Calculated properties

With DFT (PBE), we obtain for SiGe (Imm2) an isotropic aggregate VS of 3.817 km/s and a θD from the mean sound velocity of 448.0 K.

With PET-MAD-S 1.6 (machine-learned potential), we obtain for In2TeS (Cm) an isotropic aggregate VS of 1.715 km/s and a θD from the mean sound velocity of 183.9 K.